Simulation summary

crystal; symmetry; system; theory; remark; highest Γ-point phonon frequency [cm⁻¹]
TiVC; I-42d, tetragonal; -; PET-MAD-S 1.6 (machine-learned potential); without LO-TO splitting; 692
In3BN2As2; Cm, monoclinic; -; DFT-PBEsol; without LO-TO splitting; 868
BaCuAs; P-6m2, hexagonal; -; DFT (r2SCAN); without LO-TO splitting; 176
LuSbO4; P21/c; -; DFT-PBEsol; without LO-TO splitting; 727
Ca2LaTaSe6; R-3, rhombohedral; -; GAM; without LO-TO splitting; 216
Pb3SnSeTe3; P4/mmm, tetragonal; -; GAM; without LO-TO splitting; 105
Pb2HgZnTe4; Pmm2, orthorhombic; -; DFT-PBEsol; without LO-TO splitting; 159
InSn; P4/mmm, tetragonal; P = 2 GPa; DFT-PBEsol; without LO-TO splitting; 107
CsKAg2Te2; P-3m1; on the lattice of CsKNa2Te2; DFT (r2SCAN); without LO-TO splitting; 143
Be3MgSeTe3; R3m; -2.4% uniaxial strain along [0001]; PET-OMat-S (machine-learned potential); without LO-TO splitting; 544
Ga4Al2As5Sb; P3m1, trigonal; -; GFN1-xTB (tight binding); without LO-TO splitting; 377
Pt7Ni2; P-31m, trigonal; P = 2.5 GPa; DFT (r2SCAN); without LO-TO splitting; 207
TaW3; P2/m, monoclinic; -; DFT-PBEsol; without LO-TO splitting; 211
Sc2Ti2O7; C2/m, monoclinic; -; DFT-PBEsol; without LO-TO splitting; 871
ordered Sc0.5Al0.5N; P4/mmm, tetragonal; -; DFT-PBEsol; without LO-TO splitting; 630
MnSnAl; P42/mmc, tetragonal; -; DFT-PBEsol; without LO-TO splitting; 326
KGaO2; P63/mmc, hexagonal; -; r2SCAN+D3(BJ)-ATM; without LO-TO splitting; 608
Zn2MoO5; C2; at 6 GPa; PET-OMAD-S (machine-learned potential); without LO-TO splitting; 836
HgZnSeS; Cc, monoclinic; uniaxial strain ε = +2.4% along [010]; Stillinger-Weber (force field); without LO-TO splitting; 430
Ti2AgH2; I4/mmm; on the lattice of Ti2FeH2; hybrid DFT (HSE06); without LO-TO splitting; 1531
Ca2CdZnTe2Se2; Pmm2, orthorhombic; -; DFT-PBEsol; without LO-TO splitting; 226
BaPdLiIn; R3m, rhombohedral; -; hybrid DFT (HSE06); without LO-TO splitting; 369
Nb3Ti3Ge2Si; P-62m, hexagonal; -; DFT-PBEsol; without LO-TO splitting; 488
fluorite-type NiSi2; -; +1% (001) biaxial strain; MACE-MPA-0 (machine-learned potential); without LO-TO splitting; 277